crystal & space group & functional & remark & magnetization M [Bohr magnetons per atom] \\
\hline
CaFe2O4-type Mn2LiO4 & - & r2SCAN+U & - & 1.00 \\
L21 VMn2Si & - & r2SCAN & - & 0.25 \\
CoZn2CaTe4 & R-3m, no. 166 & r2SCAN & the magnetic order is undecided & 0.00 \\
Na4Mg4Pb3 & Pmmm & r2SCAN & - & 0.00 \\